Calculated properties

Formula, Symmetry, System, Method, Result
LiZn2InSe4, I-42m, -, r²SCAN, magnetic moment 0.0 μB/atom
NaSbO2 (sodium metaantimonite), "Pca21, #29", -, PBE, enthalpy of formation -1.5 eV per atom
Cs2C7N10, P1, -, r2SCAN+rVV10, mass density 2.82 g/cm³; cohesive energy (E_coh) 5.56 eV per atom
CsCaBr3 (caesium calcium bromide), "Cmcm, #63", -, HSE06, calculated energy gap 5.7 eV
As1 La1 Te1 Y1, "P21/m, #11", -, PBE, mean atomic volume 29 Å3/atom
B1 Ir7 Ti1, "P4/nmm, #129", -, PBE, enthalpy of formation -0.3 eV per atom
Mn1 P1 Ta1, "P-62m, #189", "double counting: fixed, kelvin: 600", PBEsol+DMFT at 600 K with a fixed double counting, magnetic-ion contribution to the states at the poorer edge of the DMFT gap (0 if there is no gap or a wide band sets it) 0.0 %; average long-lived magnetic moment of the Mn atoms from DMFT 1.2 μ_B
Li2Te (dilithium telluride), "P4/nmm, #129", -, HSEsol, calculated energy gap 2.6 eV